{"formula": "hexagonal KCuSe", "sg": "P63/mmc, hexagonal", "case": "point defect P_Se, on 1 of 8 sublattice sites", "xc": "r2SCAN+D4", "remark": "doubtful", "theoretical widest gap near the Fermi level [eV]": 0.493}